1. FeB-type TiSi (Pnma): PBEsol+DMFT at 600 K with a fixed double counting proportion of states on the magnetic ions at the poorer edge of the DMFT band gap, defined as 0 if the gap is absent or set by a broad band 0.00 %
2. Mn7SiO16 (#65), (1 0 0)-oriented surface: r2SCAN+U (remark: may be polar) surface energy 1.29 J/m2
3. Nb2TaTe5 (#12): r2SCAN+rVV10 cell volume per atom 25.9 Å³ per atom
4. SnMgP2 (#122): r2SCAN+rVV10 enthalpy of formation -0.41 eV/atom
5. AuCo3O6 (#2): r2SCAN+U (remark: the magnetic order is undecided) maximum on-site magnetic moment 0.10 Bohr magnetons, μ0M 0.01 T, spin polarization ratio at the Fermi energy (absolute value) 63 %
6. TiHfSe3 (#12): r2SCAN+rVV10 maximum on-site magnetic moment 1.00 Bohr magnetons, μ0M 0.00 T, spin polarization ratio at the Fermi energy (absolute value) 0.00 %, energy by which FM order is favored over the best competing order -38 meV per magnetic atom
7. Sr2N3H (#109): hybrid DFT (HSE06) calculated minimum vertical gap between the valence and conduction bands 1.50 eV
8. SnCd2Na4SiS8 (#1): r2SCAN+rVV10 theoretical density 2.97 g/cm^3, E_hull (compound itself excluded from the hull) 42 meV atom⁻¹, cohesive energy 3.50 eV/atom